IrNi [R-3m], (10-10) surface, 6.1 Å film by HSE06 (remark: doubtful: it includes the strain energy of another functional's geometry) -> surface energy 2.7 J m-2
MgLaZnIn [F-43m] by PBEsol -> calculated bandgap energy 0.0 eV